Calculated properties

| formula | space group | system | theory | remark | result |
|---|---|---|---|---|---|
| FeB-type TiSi | Pnma | - | DFT (LDA) | - | average DOS within approximately ±0.2 eV of the Fermi level 0.300 states/eV per atom |
| D019 Ti3Sn(0001) surface | - | t_film = 7.1 Å | AM05 | - | average DOS within approximately ±0.2 eV of the Fermi level 1.984 states/eV per atom |
| Au3In | Pmmn | (100) surface, 4.7 Å film | DFT-PBEsol | - | average DOS within approximately ±0.2 eV of the Fermi level 0.296 states/eV per atom |
| SnMoS2Se2 | Pm | sheet, 2 layers | PBE+D3(BJ) | - | average DOS within approximately ±0.2 eV of the Fermi level 0.348 states/eV per atom |
| CaAu2Cd intermetallic | Fm-3m, No. 225 | (110) surface, t_film = 9.7 Å | r2SCAN+D4 | doubtful | average DOS within approximately ±0.2 eV of the Fermi level 0.466 states/eV per atom |
| TiGeSi(001) surface | C2/c, No. 15 | t_film = 10.7 Å | DFT (LDA) | - | average DOS within approximately ±0.2 eV of the Fermi level 0.633 states/eV per atom |
| WMoGeSi3(010) surface | Amm2, No. 38 | t_film = 4.6 Å | DFT-PBEsol | doubtful | average DOS within approximately ±0.2 eV of the Fermi level 0.732 states/eV per atom |
| calcium monosilicide | - | (001) surface slab, ~8 Å thick, outermost Ca replaced by Y | DFT-PBE | - | average DOS within approximately ±0.2 eV of the Fermi level 0.461 states/eV per atom |
| MoGeSi(010) surface | Fdd2, No. 43 | t_film = 11.0 Å | DFT-PBEsol | - | average DOS within approximately ±0.2 eV of the Fermi level 0.696 states/eV per atom |
| BaTaS3 (barium tantalum sulfide) | P63/mmc, No. 194 | (10-10) surface, t_film = 17.7 Å | DFT-PBEsol | - | average DOS within approximately ±0.2 eV of the Fermi level 0.302 states/eV per atom |
| Fe2VN3 | P3m1 | - | DFT-PBEsol | - | average DOS within approximately ±0.2 eV of the Fermi level 0.726 states/eV per atom; spin polarization ratio near the Fermi energy 20.75 %; maximum spin magnetic moment on a single atom 0.324 Bohr magnetons |
| PdNiSn2 intermetallic | Pmn21, No. 31 | (100) surface, t_film = 3.9 Å | DFT-PBEsol | - | average DOS within approximately ±0.2 eV of the Fermi level 0.786 states/eV per atom |